Computed values

PBEsol gives ZrTiN2 in P4/mmm, tetragonal (+3% strain along [001], no Poisson relaxation) a density of states N(E) averaged over approximately EF ± 0.2 eV of 0.446 states/eV per atom and an average band velocity magnitude at EF of 6.938 10⁵ m/s.